crystal	symmetry	case	theory	remark	¹³C hyperfine tensor eigenvalue with the smallest absolute value [MHz]	intermediate-magnitude principal value of the ¹³C hyperfine tensor [MHz]	A(¹³C) principal value (largest in magnitude) [MHz]	core-polarization contribution to the ¹³C isotropic hyperfine coupling constant [MHz]
4H-SiC	P63mc	pair made of silicon-site vanadium and a fluorine interstitial defect, 4H polytype, charge -1, spin 1/2, on the hexagonal site of Si, about Cs symmetry, nucleus: C with 3 Si at 1.83 to 1.90 Å and 1 V at 2.03 Å, 2.03 Å from the atom with the most spin, mean of 3 alike	HSE	a mean over unlike nuclei or directions	-17.1	-19.2	-23.4	4.89
C	Fd-3m	Mg on C's site next to Si on C's site, charge +1, spin 1/2, about Cs symmetry, nucleus: C with 3 C at 1.47 to 1.66 Å and 1 Mg at 1.82 Å, 2.97 Å from the atom with the most spin, mean of 2 alike	HSE	probably depends on the cell's size	1.96	2.13	19.6	-6.49